DFT results

1. bcc indium, (110) facet, 8.1 Å film: PBE average distance from each atom to its closest neighbor 3.254 Å, slab thickness d between the centres of the outermost atoms 5.286 Å, closest atom–atom distance 3.254 Å
2. SnSi₂CGe₂ in Imm2, (100) facet, 7.2 Å film: PBEsol average distance from each atom to its closest neighbor 2.183 Å, slab thickness d between the centres of the outermost atoms 6.436 Å, closest atom–atom distance 1.826 Å